We ran DFT (r2SCAN) on Mn₁₂Ge₅ (No. 87) and found that its bulk modulus is 73 GPa.

We ran DFT (r2SCAN) on CaRhSi₃ (No. 107) and found that its bulk modulus is 111 GPa.

We ran DFT (r2SCAN) on GdNiIn (P-62m) and found that its bulk modulus is 90 GPa.

We ran DFT (r2SCAN) on Cs₈In₂O₇ (No. 14) and found that its bulk modulus is 31 GPa.

When FePd₇ (No. 139) is calculated with DFT (r2SCAN), the bulk modulus is 185 GPa.

We ran r²SCAN+rVV10 on MgIn₂GeN₄ (No. 121) and found that its bulk modulus is 152 GPa.

When InSbSi2Te6 (R3) is calculated with r²SCAN+rVV10, the bulk modulus is 25 GPa.

We ran r²SCAN+D4 on MoO₂Br₂ (No. 9) and found that its bulk modulus is 25 GPa.